Computed values

μ-yttrium orthoborate(30-1) (C2/c) | r2SCAN | surface energy 0.69 J/m²
MnTi3Te6 (R-3), (0001) surface | r2SCAN | surface energy 0.31 J/m²
YThBeAl2Si3(01-12) (P3m1) | LDA | surface energy 1.26 J/m²
Hf2Ru5Ga2(0001) (P3m1) | r2SCAN | surface energy 2.48 J/m²
Hf12N13(111) (P-1) | r2SCAN | surface energy 2.02 J/m²
Li2Rh3Sn (P-3m1), (11-20) surface | r2SCAN+rVV10 | surface energy 1.78 J/m²
Zr2C (P-3m1), (0001) surface | r2SCAN+rVV10 | surface energy 1.57 J/m²
protactinium(V) oxybromide (PaOBr3) (C2/m), (101) slab | r2SCAN+rVV10 | surface energy 0.12 J/m²
ZrSnO4 (P2/c), (110) surface | PBEsol | surface energy 1.28 J/m²
In4ZrS8 (R3m), (01-12) surface | r2SCAN+rVV10 | surface energy 0.40 J/m²
CsTh2As2P(0001) (P63mc), alternative slab cut | r2SCAN+rVV10 (remark: may be polar) | surface energy 1.00 J/m²
InGa5(OH)6F12 (P-3), (10-10) surface | r2SCAN (remark: perhaps lowered by a distortion) | surface energy 0.58 J/m²
Fe2RhPt2Al(111) (P2/m) | r2SCAN | surface energy 1.83 J/m²
Al15Ti8IrO40 (P1), (101) surface | r2SCAN (remark: may be polar) | surface energy 1.40 J/m²
NaTbS2(10-17) (R-3m) | r2SCAN | surface energy 0.56 J/m²
Re7Os(331) (Fm-3m) | r2SCAN | surface energy 3.23 J/m²
AcCuAs2(141) (Imm2) | r2SCAN+rVV10 | surface energy 1.00 J/m²
Mo2N3(0001) (P-3m1) | r2SCAN+rVV10 | surface energy 1.52 J/m²
TiGeF6(110) (P1) | r2SCAN | surface energy 0.24 J/m²
KBa6CaBi3Te3(01-12) (R3) | r2SCAN+rVV10 | surface energy 0.54 J/m²
La2NS(10-14) (R-3m) | PBEsol | surface energy 0.68 J/m²
HfNiP(001) (Pnma), non-spin-polarized | r2SCAN | surface energy 1.90 J/m²
Cs6TlPb5Br18(010) (P-1) | r2SCAN+rVV10 | surface energy 0.27 J/m²
CsNb3O6(0001) (R-3) | r2SCAN | surface energy 0.33 J/m²
Li2HgZn2SnS6 (P-4), (001) surface | r2SCAN | surface energy 0.45 J/m²
Cs12(HF)(SH)6(SeH)4Te(001) (Pm) | r2SCAN+rVV10 | surface energy 0.32 J/m²
Pt6AlSi2 (P-62m), (20-21) surface | r2SCAN | surface energy 1.46 J/m²
K3Pd8Hg(01-12) (R3m) | r2SCAN+rVV10 | surface energy 1.09 J/m²
Ga4Sb3As(210) (P-43m) | r2SCAN+rVV10 | surface energy 0.87 J/m²
TiAl2Ge (I-4m2), (111) surface | LDA | surface energy 1.51 J/m²
Zr5Ge2(20-1) (C2/c) | r2SCAN | surface energy 1.70 J/m²
LiThCu4 (Cmmm), (010) surface | r2SCAN | surface energy 1.32 J/m²